Calculated properties

LuUO4 (P4/mmm) by r²SCAN => E<sub>f</sub> -3.7 eV atom⁻¹
LuGe<sub>2</sub> (I4<sub>1</sub>/amd, #141) by r²SCAN => E<sub>f</sub> -0.6 eV atom⁻¹
PrRb<sub>2</sub>Te<sub>2</sub>I (P-3m1, #164) by r2SCAN+rVV10 => E<sub>f</sub> -1.7 eV atom⁻¹
NaKSbAsF<sub>10</sub> (P1, #1) by r2SCAN+rVV10 => E<sub>f</sub> -2.7 eV atom⁻¹
LaTaO4 (P2/c) by r²SCAN => E<sub>f</sub> -3.5 eV atom⁻¹
NaB<sub>3</sub>N (P-3m1, #164) by r²SCAN => E<sub>f</sub> -0.3 eV atom⁻¹
NaAlI4 (Pnma) by r2SCAN+rVV10 => E<sub>f</sub> -1.0 eV atom⁻¹
La2LuMgSi2O9F (P1) by r²SCAN => E<sub>f</sub> -3.5 eV atom⁻¹
KSbO2 (C2/c) by r2SCAN+rVV10 => E<sub>f</sub> -1.7 eV atom⁻¹
Lu2TaSnC2 (P63/mmc) by r²SCAN => E<sub>f</sub> -0.8 eV atom⁻¹
Ac2Te2O7 (Fd-3m) by r²SCAN => E<sub>f</sub> -2.2 eV atom⁻¹
CuHf<sub>32</sub>C<sub>28</sub>S<sub>8</sub> (P3m1, #156) by PBEsol => E<sub>f</sub> -1.1 eV atom⁻¹
Ti<sub>4</sub>AlGe<sub>2</sub>AsO<sub>16</sub> (Cmmm, #65) by r2SCAN+rVV10 => E<sub>f</sub> -2.7 eV atom⁻¹
monoclinic Cu<sub>2</sub>GeS<sub>3</sub> by r²SCAN => E<sub>f</sub> -0.4 eV atom⁻¹; vs expt.: formation enthalpy -0.3691 eV/atom (298 K, EMF)
La<sub>3</sub>CO<sub>2</sub> (P-3m1, #164) by r²SCAN => E<sub>f</sub> -2.1 eV atom⁻¹
RbZnGaSb2O8 (P42/m) by r²SCAN => E<sub>f</sub> -1.8 eV atom⁻¹